DFT results

According to r2SCAN, a (0001)-oriented Mo₂TaTi₂ surface (R3̄m) (9.2 Å film) has a surface energy of 2.48 J/m².

At the AM05 level, a neutral Mg-on-Au antisite in Mg4Au2Sn (R-3m) (28-atom cell) shows a density of electronic states g(E) within roughly 0.4 eV on either side of the Fermi level of 0.331 states/eV per atom.

According to PBEsol, Ga₄Fe₄Y₃ (I4̄3m) has a magnetic moment per atom of 0.35 Bohr magnetons per atom.

According to EV93, a neutral Ge_Ni center in In₂NiGeO₆ (R3) (40-atom cell) has a total spin magnetic moment of the cell of 6 μB and a maximum local spin moment of 1.607 μB.

At the PBEsol level, Sn₂NiCu₃Ag₂ (Pm) shows a density of electronic states g(E) within roughly 0.4 eV on either side of the Fermi level of 0.368 states/eV per atom.

According to r2SCAN, an Al_In center (6-fold site) in brownmillerite In₂Sr₂O₅ (1 in 8) has a theoretical largest eigenvalue gap in the neighborhood of the Fermi level of 1.847 eV and a theoretical E_LUMO − E_HOMO of 1.847 eV.

According to HSE06, a neutral C interstitial in Nb5Mo3 (P4/mmm) (32-atom cell, Nb-rich) (remark: doubtful: it includes the strain energy of another functional's geometry) has a formation energy E_f of -0.17 eV.

At the HSE03 level, a (010)-oriented Sn₃Nb₂ surface (Cmce) (10.1 Å film) shows a theoretical Eg of 0.00 eV.

According to PBEsol, a neutral Vac_V center in VZrSe₄ (P2₁) (24-atom cell) has a mean radial shift ⟨Δr⟩ of the defect's first neighbours (negative if inward) of 0.102 angstrom and a maximum host-atom displacement Δr_max of 0.382 angstrom.

At the r2SCAN level, Au4Ag4GaSn15 (P1) shows a density of electronic states g(E) within roughly 0.4 eV on either side of the Fermi level of 0.417 states/eV per atom.

According to MS1, a neutral Al_Co center in Al₂CoTa (P4/mmm) (32-atom cell, from the pure elements) (remark: doubtful: it includes the strain energy of another functional's geometry) has a formation energy E_f of 1.95 eV.

At the TM level, Al₈N₇P (Cm) shows a theoretical largest eigenvalue gap in the neighborhood of the Fermi level of 0.548 eV and a theoretical E_LUMO − E_HOMO of 0.548 eV.

At the HISS+SOC level, a (010)-oriented HgCdBeTe₃ surface (Cm) (10.9 Å film) shows a theoretical min. direct gap of 2.190 eV.

According to r2SCAN, a Zn_Ag center in Cu₆Ag (I4/mmm) (1 in 5) has a substitution energy of -0.61 eV.

At the r2SCAN level, GaAl₂La₃Ca₆N₃ (C2/m) shows a B0 of 57 GPa.

At the HSE06 level, a Te_S center (site 1 of 4) in ordered In₀.₇₅Ga₀.₂₅S (P2/m) (1 in 16) (remark: doubtful: it includes the strain energy of another functional's geometry) shows a substitution energy of 0.75 eV.

At the HSE06 level, a neutral Oᵢ center in Nb₃TaZr₄N₈ (Amm2) (32-atom cell, from the pure elements) (remark: doubtful: it includes the strain energy of another functional's geometry) shows a formation energy E_f of -0.15 eV.

At the HISS level, the (110) surface of FrInO2 (I-42d) (6.7 Å film) shows a theoretical min. direct gap of 3.368 eV.

At the PBEsol level, Tl₂SeI₄ (I4/mmm) shows a C13 of 7.63 GPa, a C33 of 21.67 GPa, a C44 of 6.13 GPa, a polycrystalline Poisson's ratio ν (Hill average) of 0.280, a vL (polycrystal) of 1.985 km s⁻¹ and a polycrystalline transverse sound velocity of 1.097 km s⁻¹.

At the r2SCAN level, Ni₄HfMg₃ (P4/mmm) shows a density of electronic states g(E) within roughly 0.2 eV on either side of the Fermi level of 0.650 states/eV per atom.

At the HISS level, rhombohedral BiI3 (R-3) shows a theoretical Eg of 3.32 eV. Experiment gives it an optical gap of 1.81 eV (298 K, absorption edge, 200 um thick, optical transmission).

At the r2SCAN level, Ir₃Ti₄ (P1̄) shows a heat of formation of -0.87 eV/atom.

According to HSE06, the (110) surface of TiNb2Mo3 (P4/mmm) (6.7 Å film) has a work function Φ of 4.72 eV.

According to PBEsol, a neutral Mo vacancy (site 2 of 2) in W5Mo3 (P4/mmm) (32-atom cell, Mo-rich) has a formation energy E_f of 3.68 eV.

At the HSE06 level, SnAgMg (F4̄3m) shows a density of electronic states g(E) within roughly 0.4 eV on either side of the Fermi level of 0.300 states/eV per atom.

At the r2SCAN level, a (100)-oriented SnCd₃Se₄ surface (I4̄2m) (6.2 Å film) shows a surface energy of 0.53 J/m².

At the PBEsol level, Ca4GeTe2S3 (C2) shows a reciprocal of the direction-averaged inverse hole effective mass of 0.578 m_0, a median ħω of optical transitions of 4.402 eV and an energy relative to the composition-weighted average of Ca₄GeS₅ and Ca₄GeTe₅ in their I4 forms of 64.39 meV/atom.

At the PET-OMAD-S (machine-learned potential) level, RhLaGe (I4₁md) (remark: doubtful: it relaxed to a cell whose proportions differ from the given one's by over 8%) shows a C44 of 6.94 GPa, a polycrystalline Poisson's ratio ν (Hill average) of 0.448, a vL (polycrystal) of 3.675 km s⁻¹, a polycrystalline transverse sound velocity of 1.131 km s⁻¹ and a θD from the mean sound velocity of 137.4 K.

At the rVV10 level, a neutral Au_Pd center in AuPdO₂ (P6₃/mmc) (32-atom cell, from the pure elements) shows a formation energy E_f of 1.53 eV.

At the r2SCAN level, a (101̄0)-oriented Ga₃ZnSc₃Ge₂ surface (P6̄2m) (17.6 Å film) shows a surface energy of 1.03 J/m².

According to LDA+U, a (001)-oriented CoS₂Cl₂ surface (C2/m) (20.9 Å film) (remark: doubtful: it includes the strain energy of another functional's geometry) has a surface energy of 0.56 J/m².

According to PBEsol+D3(BJ), a thin film exposing the (100) face of Al₂CaSe₄ (about 7 Å thick (on the ordered crystal's own axes), with Te for the outermost Se) has a theoretical min. direct gap of 2.458 eV.